{"compound": "erbium silicide (Er5Si3)", "space_group": "P63/mcm", "method": "DFT-r2SCAN", "remark": "4f moments left out", "magnetic moment [μB/atom]": 0.00}